Computed values

CaGe2O5 (P-1), (110) surface; r2SCAN+rVV10; surface energy 0.87 J/m²
tetragonal Ga2TeS2 (I4_1md); r2SCAN with independent particles and HSE06's gap, at 589 nm; birefringence at 589 nm, if that lies below the direct gap 0.009; refractive index at 589 nm, if that lies below the direct gap 2.61
triclinic Cu3ZnV4O14 (P1), gap: HSE06, wavelength: 589, thickness: 500; r2SCAN+U with independent particles and HSE06's gap, at 589 nm; refractive index at 589 nm, if that lies below the direct gap 2.13; birefringence at 589 nm, if that lies below the direct gap 0.207
monoclinic NiCoV4O12 (C2); r2SCAN+U; free path beyond which half of the heat is carried at 300 K by the Boltzmann equation in r2SCAN+U 7.0 nm; share of the heat-carrying phonons' scattering that is by four-phonon collisions at 300 K by the Boltzmann equation in r2SCAN+U 25.3 %; rise in the lattice thermal conductivity in r2SCAN+U at 300 K with one isotope of each element 0.13 %